DFT results

Au₂PtTi₃ (space group P4/mmm, no. 123); WC; D(E) averaged from about 0.2 eV below to about 0.2 eV above E_F: 1.447 states/eV per atom; spin polarization near the Fermi level: 7.04 %; maximum local spin moment: 0.596 μB